{"compound": "reaction Ru(tmm)(CO)3* → Ru(CH2C(CH)CH2)(CO)3* + H* on Ru(0001)", "system": "tmm: trimethylenemethane", "method": "r2SCAN+rVV10//rev-vdW-DF2", "remark": "the same calculation in rev-vdW-DF2 missed its lab check", "reaction barrier measured from the adsorbed reactant [eV]": 0.38, "transition-state energy referenced to the vapour-phase reactant [eV]": -3.62}